Simulation summary

- diamond-cubic Ge [Fd-3m], Na on Ge's site, charge -3, Na relaxed off the site, like an interstitial beside a vacancy: PBEsol (partly with r2SCAN force constants) + T-matrix (remark: not checked against measurements; from a small supercell, whose images affect the defect strongly; the host's gap nearly or wholly closes in this functional; rough, as an atom is too loosely held to be harmonic; sensitive to a small gap between the defect's levels) lowest resonant phonon-scattering frequency (sharp or broad, from the scattering phase shifts) 1.4 THz
- β-Ga2O3, Cd(Ga), octahedral Ga site, charge -1: r2SCAN + T-matrix (remark: not checked against measurements; the defect's scattering is probably a little low; a charged defect's resonance can depend on the cell's size) lowest resonant phonon-scattering frequency (sharp or broad, from the scattering phase shifts) 2.5 THz
- Si, Pt(Si), charge +1, 1 unpaired electron: HSE06 (partly with r2SCAN force constants) + T-matrix (remark: not checked against measurements; leaves out scattering by the defect's spin or reorientation; rough, as its electronic state depends on the k-points) lowest resonant phonon-scattering frequency (sharp or broad, from the scattering phase shifts) 1.6 THz
- rhombohedral ZnInGaO₄ [R3m], Er substitutional on In, ordered model, neutral: r2SCAN + T-matrix (remark: not checked against measurements; the real, disordered material conducts heat much less well) lowest resonant phonon-scattering frequency (sharp or broad, from the scattering phase shifts) 1.9 THz
- C [Fd-3m], Zn(C), charge +1, 3 unpaired electrons: HSE06 (partly with r2SCAN force constants) + T-matrix (remark: not checked against measurements; leaves out scattering by the defect's spin or reorientation; from a small supercell, whose images affect the defect strongly) lowest resonant phonon-scattering frequency (sharp or broad, from the scattering phase shifts) 6.8 THz
- 4H-SiC [P63mc], Fe(i), 4H polytype, charge -2: PBEsol (partly with r2SCAN force constants) + T-matrix (remark: not checked against measurements; the defect's scattering is probably a little low; a charged defect's resonance can depend on the cell's size; from a small supercell, whose images affect the defect strongly) lowest resonant phonon-scattering frequency (sharp or broad, from the scattering phase shifts) 6.9 THz
- alpha-Al2O3, C(Al), charge +1, C relaxed off the site: HSE06 (partly with r2SCAN force constants) + T-matrix (remark: not checked against measurements; the defect's scattering is probably a little low; a charged defect's resonance can depend on the cell's size) lowest resonant phonon-scattering frequency (sharp or broad, from the scattering phase shifts) 7.6 THz
- wurtzite GaN [P63mc], As on Ga's site, neutral: r2SCAN + T-matrix (remark: not checked against measurements) lowest resonant phonon-scattering frequency (sharp or broad, from the scattering phase shifts) 3.6 THz
- zinc-blende GaAs [F-43m], interstitial Cr, charge +1, 5 unpaired electrons: HSE06 (partly with r2SCAN force constants) + T-matrix (remark: not checked against measurements; the defect's scattering is probably a little low; a charged defect's resonance can depend on the cell's size; leaves out scattering by the defect's spin or reorientation) lowest resonant phonon-scattering frequency (sharp or broad, from the scattering phase shifts) 3.6 THz
- MgO, Zr(Mg), charge +1, 1 unpaired electron: PBEsol (partly with r2SCAN force constants) + T-matrix (remark: not checked against measurements; the defect's scattering is probably a little low; a charged defect's resonance can depend on the cell's size; leaves out scattering by the defect's spin or reorientation; sensitive to a small gap between the defect's levels) lowest resonant phonon-scattering frequency (sharp or broad, from the scattering phase shifts) 5.1 THz
- bixbyite In2O3 [Ia-3], Li(In), C2-symmetric In site, charge +1, 1 unpaired electron: r2SCAN + T-matrix (remark: not checked against measurements; the defect's scattering is probably a little low; a charged defect's resonance can depend on the cell's size; leaves out scattering by the defect's spin or reorientation; rough, as an atom is too loosely held to be harmonic) lowest resonant phonon-scattering frequency (sharp or broad, from the scattering phase shifts) 3.8 THz
- monoclinic HfO2 [P21/c], Mo on Hf's site, charge +2: HSE06 (partly with r2SCAN force constants) + T-matrix (remark: not checked against measurements; the defect's scattering is probably a little low; a charged defect's resonance can depend on the cell's size; the host's anharmonic force constants fit less well than usual) lowest resonant phonon-scattering frequency (sharp or broad, from the scattering phase shifts) 6.2 THz